First-principles data

MgAl [Pmma]; r²SCAN; ρ_calc: 2.26 g/cm^3; ΔE vs. competing phases: 36 meV atom⁻¹; cohesive energy: 2.63 eV atom⁻¹; N(EF): 0.35 per eV per atom
Nb7MoC8 [Fm-3m]; r²SCAN; ρ_calc: 7.85 g/cm^3; ΔE vs. competing phases: 43 meV atom⁻¹; cohesive energy: 7.51 eV atom⁻¹; N(EF): 0.34 per eV per atom